{"compound": "In₄AsSb₃", "space_group": "R3m", "method": "PET-OMAD-S (machine-learned potential)", "remark": "without LO-TO splitting", "top optical phonon [cm-1]": 204}
{"compound": "Ga₄NPAs₂", "space_group": "I4̄", "method": "PBEsol", "energy of formation [eV/atom]": -0.30}
{"compound": "CuGaSTe", "space_group": "I212121", "method": "PBEsol", "elastic Debye temperature [K]": 276.5}
{"compound": "Pd₃AgCu₂", "space_group": "P3̄m1", "method": "PBEsol", "energy of formation [eV/atom]": -0.06}
{"compound": "Zn4SeS3Br4", "space_group": "P1", "method": "PET-MAD-S 1.6+D3(BJ) (machine-learned potential)", "energy of formation [eV/atom]": -0.84}
{"compound": "Cd₃S₂Se", "space_group": "Immm", "system": "at a pressure of 1.5 GPa", "method": "HSE06", "lowest optical phonon at the zone centre (negative if imaginary) [cm⁻¹]": 61.23}
{"compound": "TaRuCo", "space_group": "P6₃/mmc", "system": "at a pressure of 6 GPa", "method": "PET-OMat-S (machine-learned potential)", "volume [Å³/atom]": 13.6}
{"compound": "In₃Ga₃Al₂Sb₈", "space_group": "R3m", "method": "PET-OMAD-S (machine-learned potential)", "bulk modulus [GPa]": 45}
{"compound": "rock-salt InN", "space_group": "Fm3̄m", "system": "uniaxial strain ε = -3% along [110]", "method": "HSE06", "theoretical band gap [eV]": 1.02, "measured": "unstrained InN (wurtzite, P63mc): band gap 0.69 eV (0 K)"}
{"compound": "RuAl5", "space_group": "Pmmm", "method": "SCAN", "volume [Å³/atom]": 14.8}
{"compound": "NiSn", "space_group": "P6₃/mmc", "method": "PBEsol", "density of states within about 0.4 eV of the Fermi level [states/eV per atom]": 0.509}
{"compound": "SrPbSeO₆", "space_group": "P312", "method": "r2SCAN", "lowest optical phonon at the zone centre (negative if imaginary) [cm⁻¹]": 78.47, "mean electronic relative permittivity": 3.818, "long-wavelength refractive index (mean over directions)": 1.954, "birefringence (extraordinary less ordinary index)": -0.313}
{"compound": "SrPbSn₂O₆", "space_group": "R3", "method": "r2SCAN", "lowest optical phonon at the zone centre (negative if imaginary) [cm⁻¹]": 92.14, "mean electronic relative permittivity": 4.270, "long-wavelength refractive index (mean over directions)": 2.066, "birefringence (extraordinary less ordinary index)": -0.027}
{"compound": "V₁₀AgAu", "space_group": "C2/m", "method": "PBEsol", "remark": "without LO-TO splitting", "top optical phonon [cm-1]": 326}
{"compound": "Ce₂BiO₂", "space_group": "I4/mmm", "method": "r2SCAN", "density of states within about 0.2 eV of the Fermi level [states/eV per atom]": 1.171, "spin polarisation near the Fermi level [%]": 78.36, "largest spin moment on one atom [μB]": 0.745}
{"compound": "Sn₃C", "space_group": "R3̄m", "method": "PBEsol", "energy of formation [eV/atom]": 0.51}
{"compound": "YLuV₂O₈", "space_group": "I4̄", "method": "r2SCAN", "energy of formation [eV/atom]": -3.25}
{"compound": "BN", "space_group": "P6̄m2", "system": "uniaxial strain ε = -3% along [11̄00]", "method": "r²SCAN+rVV10", "energy relative to the unstrained cell [meV/atom]": 22.68, "uniaxial stress, positive in tension [GPa]": -27.79}
{"compound": "Cs2AgBiBr6", "space_group": "Fm-3m", "system": "at 6 GPa", "method": "HSE06", "theoretical band gap [eV]": 1.82, "measured": "Cs2AgBiBr6 (double perovskite, Fm-3m) at ambient pressure: band gap 2.19 eV"}
{"compound": "Rb2K2Na4SeS3", "space_group": "I4mm", "method": "optB88-vdW", "remark": "doubtful", "hole mass (harmonic mean over directions) [m_e]": 1.421}
{"compound": "Cu2IrMg", "space_group": "P4/mmm", "method": "HSE03", "volume [Å³/atom]": 13.5}
{"compound": "LuAlBr4Cl2", "space_group": "C2", "method": "PET-OMat-S+D3(BJ) (machine-learned potential)", "shear modulus (Hill average) [GPa]": 8.70, "Young's modulus (Hill average) [GPa]": 22.24, "highest zone-centre vibration of the computed cell [cm⁻¹]": 337.6, "energy of mixing from LuAlCl6 and LuAlBr6 in the C2 structure [meV/atom]": 0.620, "Poisson's ratio (Hill average)": 0.278}
{"compound": "Ba2Cu3Ag", "space_group": "Cm", "method": "HSEsol", "density of states within about 0.4 eV of the Fermi level [states/eV per atom]": 0.367, "energy of mixing from BaAg2 and BaCu2 in the P6/mmm structure [meV/atom]": 7.132}
{"compound": "TiPtSi", "space_group": "P63mc", "method": "r2SCAN", "energy of formation [eV/atom]": -1.00}
{"compound": "Cd2Zr3O8", "space_group": "C2/m", "method": "SevenNet-0 (machine-learned potential)", "lowest optical phonon at the zone centre (negative if imaginary) [cm⁻¹]": 80.71}
{"compound": "RbYIn₂F₆", "space_group": "R3", "system": "at a pressure of 6 GPa", "method": "PBEsol", "lattice constant a [Å]": 6.471, "lattice constant c [Å]": 14.05, "density [g/cm³]": 5.066, "mean distance to the nearest neighbour [Å]": 2.262, "shortest distance from F to its first shell of neighbours [Å]": 2.123, "longest distance from F to its first shell of neighbours [Å]": 2.384}
{"compound": "NiCuSb₂", "space_group": "P3̄m1", "system": "-1% biaxial strain parallel to (112̄0)", "method": "r2SCAN", "remark": "without LO-TO splitting", "top optical phonon [cm-1]": 240}
{"compound": "AlSc4InN6", "space_group": "P3m1", "method": "r2SCAN", "remark": "doubtful", "lattice thermal conductivity along the c axis at 300 K [W/(m K)]": 7.075}
{"compound": "TaIrAl", "space_group": "I4mm", "method": "HSE06", "elastic Debye temperature [K]": 391.1}
{"compound": "TiNiGe", "space_group": "Pnma", "system": "uniaxial strain ε = +1% along [010]", "method": "PBEsol", "volume [Å³/atom]": 13.5}
{"compound": "Ba3NF3", "space_group": "P21/m", "method": "MS1", "mean electron mass [m_e]": 0.71}
{"compound": "SnGe₅P₆", "space_group": "Cm", "system": "at a pressure of 3 GPa", "method": "SCAN+rVV10", "density of states within about 0.4 eV of the Fermi level [states/eV per atom]": 0.077}